crystal, space group, theory, result
Mn₂SiB₂, Cmmm, r2SCAN meta-GGA, ρ × λ (worst axis) 31.6 ×10⁻¹⁶ Ω m²
Hf-Rh-Pd-Sn compound HfRhPdSn, F-43m, r2SCAN meta-GGA, unscreened Drude plasma energy 3.90 eV; lowest-energy plasmon 14.13 eV; solar absorptivity of the opaque material 51 %; light transmittance τ_v of a 10 nm layer 30 %; average imaginary part of the interband relative permittivity (800–2500 nm) 24
Ho₅YN₆ (holmium yttrium nitride), C2/m, r2SCAN meta-GGA, energy spacing of the two uppermost valence bands 0.00 eV
Hf2MnPt, P4/mmm, r2SCAN meta-GGA, mean atomic volume 16.8 Å³/atom